Calculated properties

[r2SCAN ΔSCF on r2SCAN+rVV10 geometries] clean Si-Co-Si trilayer-terminated CoSi2(111), surface Co atom (bonded to 7 Si, and to Al of the adsorbate; 0.6 Å below the adsorbate-free surface's top heavy atom) beside reacted AlMe2Cl (split into CH3AlCl (on Co and Si) and CH3 (on Si)), coverage = 0.91/nm2 (remark: its lab check passed, but had no case like this; other products may be lower): core-level Co 2p3/2 binding-energy shift (relative to the substrate's own line) = -0.02 eV, initial-state part of the Co 2p3/2 shift (relative to the substrate's own line) = 0.05 eV, final-state (screening) part of the Co 2p3/2 shift (relative to the substrate's own line) = -0.07 eV
[a collision-limit estimate on PBE0-D3(BJ)] gas-phase reaction NiCl2(cod) → NiCl2 + cod, cod: 1,5-cyclooctadiene (remark: not checked against measurements; a ground state's spin is unsure): log10 of an upper bound on the high-pressure rate constant in s⁻¹ (200 °C) = 5.3, log10 of an upper bound on the high-pressure rate constant in s⁻¹ (300 °C) = 7.6, log10 of an upper bound on the high-pressure rate constant in s⁻¹ (400 °C) = 9.1
[scalar-relativistic r2SCAN] Cs–Re pair (neutral atoms, isolated), lowest electronic state located, positive if the negative end points away from Re: dipole moment (1.5 Å apart) = -0.38 D, dipole moment (1.6 Å apart) = -0.56 D, dipole moment (1.8 Å apart) = -0.95 D, dipole moment (2 Å apart) = -2.33 D, dipole moment (2.2 Å apart) = -5.58 D, dipole moment (2.4 Å apart) = -6.27 D
[r2SCAN molecular dynamics] magnesia (MgO) (Fm-3m, No. 225), recoil event initiated on the oxygen sublattice, E_recoil = 27.1 eV, single run, T = 0 K, N = 184 atoms, CN = 6 (Mg), PKA direction [-0.73 -0.14 -1], 37° off the PKA→Mg bond vector, impact parameter b = 0.6 Å to O 2.9 Å ahead: distance of the struck atom from its site (at 28.47 fs) = 2.89 Å, distance of the struck atom from its site (at 42.75 fs) = 3.32 Å, distance of the struck atom from its site (at 63.63 fs) = 3.26 Å, distance of the struck atom from its site (at 93.4 fs) = 2.92 Å, distance of the struck atom from its site (at 138.93 fs) = 2.58 Å
[ωB97M-V/C-PCM//B3LYP-D4] HCl attack on an InCl2(H2O)-PH2 cluster representing InP with In–P bond rupture in aqueous medium, explicit solvation by 3 extra waters, 1 molar etchant in preassociated form, bond from metal to entering group formed first (remark: this method missed its lab check; includes the metal's uptake of water; the metal may hold too few waters): Gibbs energy of the reactant complex relative to the separated reactants (25 °C) = 17.3 kJ/mol, Gibbs energy of the first transition state relative to the separated reactants (In-Cl forms, 25 °C) = 16.3 kJ/mol, Gibbs energy of the first intermediate relative to the separated reactants (with the bond whole and a new group other than water on the metal, 25 °C) = -21.0 kJ/mol, Gibbs energy of the second transition state relative to the separated reactants (H transfer, 25 °C) = 24.3 kJ/mol, Gibbs energy of the second intermediate relative to the separated reactants (with the bond whole and a new group other than water on the metal, 25 °C) = -47.4 kJ/mol, Gibbs energy of the third transition state relative to the separated reactants (In-P breaks, 25 °C) = -28.4 kJ/mol
[rev-vdW-DF2//r2SCAN+rVV10] OH-terminated amorphous HfO2 (6.7 OH nm⁻²), reaction O-H* + HfCp2Me2 → O-Hf(C5H5)2Me* + CH4 (HfCp2Me2 = bis(cyclopentadienyl)dimethylhafnium), in-plane cell area 1.19 nm² (remark: r2SCAN+rVV10 missed its lab check on barriers; one patch of a glass that a learned potential made): activation barrier (from the adsorbed state) = 0.74 eV, transition-state energy (relative to the separated reactants) = -0.27 eV
[HSE06-D3(BJ)//r2SCAN+rVV10] OH-terminated amorphous Al2O3 (7.2 OH nm⁻²), pinacolborane adsorbed, in-plane cell area 1.11 nm² (remark: not checked against measurements; includes a surface proton's move; one patch of a glass that a learned potential made; the slab has a lower form): molecular adsorption energy (negative if bound) = -1.40 eV
[r2SCAN+rVV10] Pd grown pseudomorphically on Ir(100), 1 ML: work function = 4.96 eV, shortest distance from the first layer to substrate Ir = 2.72 Å, Bader charge per atom of the first layer = -0.04 e, magnitude of the top layer's Hirshfeld spin moment per atom = 0.00 μB, top layer's d-band centre relative to the Fermi level = -2.33 eV
[r2SCAN on r2SCAN+rVV10 geometries] Si(100)-(2×1):H with H–Si–Si–H dimers, surface Si atom (bonded to 3 Si, and to O of the adsorbate; level with the adsorbate-free surface's top heavy atom) beside reacted HCOOH (turned into CH3O2 (with H from the slab, on Si)), coverage = 0.85/nm2 (remark: other products may be lower): Bader charge of Si (ground state) = 0.87 e, Bader charge of Si (with the core hole, counting its charge) = -0.27 e
[rev-vdW-DF2] one Al atom adsorbed on bare β-Mo2N-type tetragonal W2N(001) (remark: the same calculation in r2SCAN+rVV10 missed its lab check on barriers; the surface is metastable, as it has a lower form): hopping diffusion barrier in the easiest direction = 0.960 eV
[r2SCAN+rVV10] AlCl3 adsorbed on fluorinated rutile SnO2(110), with 4.7 terminal F and 4.7 bridging F per nm², coverage 0.78 per nm², reacted: split into AlFCl2 (with F from the surface, on F) and Cl (on Sn), 1 Al-Cl bond opened (remark: not checked against measurements; depends on the slab's thickness; counts from the monomer, though the vapour can be largely dimers; other products may be lower): reactive adsorption energy from the gas (negative if exothermic) = -1.91 eV
[HSE06-D3(BJ)//r2SCAN+rVV10] OH-terminated amorphous SiO2 (4.1 OH nm⁻²), full inhibitor layer of butylphosphonic acid (bound by BuPO3H2 + OH* → PC4H10O3* + H2O), inhibitor coverage 3.4 nm⁻² (molecules), 1.45 nm² cell (remark: r2SCAN+rVV10 missed its lab check on layers' densities and losses; one patch of a glass that a learned potential made; the reference surface relaxed to a lower form; the slab has a lower form): mean reaction energy per molecule = -0.82 eV, reaction energy of putting back the most weakly held molecule = -0.77 eV